r²SCAN+rVV10 gives ZnBeTe₂ in I4̄2d, No. 122 (anion: Te) a hydrolysis reaction energy ΔE for H₂Te generation of -1.72 eV per H₂O.
HSEsol predicts that Mg8InTe6Se3 in P1 (anion: Te) has a hydrolysis reaction energy ΔE for H₂Te generation of -0.38 eV per H₂O.